Calculated properties

When the reaction HfI4 → HfI3* + I* at a full inhibitor layer of pyridine (bound by pyridine → pyridine*; 2.5 per nm²) on bare Ru(0001) surface (1.57 nm² cell, gas at 10 Pa) is calculated with transition-state theory on rev-vdW-DF2//r2SCAN+rVV10 (remark: not checked against measurements; from a constrained structure, not a true saddle; the inhibitors move aside, over an unknown barrier; the product can fall back, so it assumes a further step that takes 1 s; with estimated vibrations), the log10 of the net rate per site in s⁻¹, ignoring competing reactions (150 °C) is 2.1, the log10 of the net rate per site in s⁻¹, ignoring competing reactions (250 °C) is -1.1 and the log10 of the net rate per site in s⁻¹, ignoring competing reactions (350 °C) is -3.1.
We ran transition-state theory on r2SCAN+rVV10 on the reaction [C2H3O2]* + MoOCl4 → Cl* + [C2H3O2]MoOCl3* at a full inhibitor layer of acetic acid (bound by AcOH → C2H3O2* + ½ H2; 5.6 per nm²) on clean TiN(100) (1.78 nm² cell, gas at 10 Pa) (remark: not checked against measurements; an unconfirmed saddle; each molecule is taken to wait as the bound ion; the adsorbed precursor is ionized, so this holds only at about one per cell; the product can fall back, so it assumes a further step that takes 1 s; with estimated vibrations) and found that its log10 of the net rate per site in s⁻¹, ignoring competing reactions (250 °C) is -10.2, its log10 of the net rate per site in s⁻¹, ignoring competing reactions (400 °C) is -6.0 and its log10 of the net rate per site in s⁻¹, ignoring competing reactions (550 °C) is -5.3.